DFT-r2SCAN gives beta-Cr2N (-1.6% axial strain in the [0001] direction) a strain averaged over the two transverse directions of 0.619 %.
DFT-r2SCAN predicts that trigonal AgPtB (space group P-3m1, No. 164) (-2% axial strain in the [11-20] direction) has a strain averaged over the two transverse directions of 1.288 %.
DFT-r2SCAN gives hexagonal HfTiP (space group P-62m, No. 189) (+0.5% axial strain in the [11-20] direction) a strain averaged over the two transverse directions of -0.131 %.
DFT-HSE06 predicts that beta-Bi2O3 (+0.5% axial strain in the [110] direction) has a strain averaged over the two transverse directions of -0.059 %.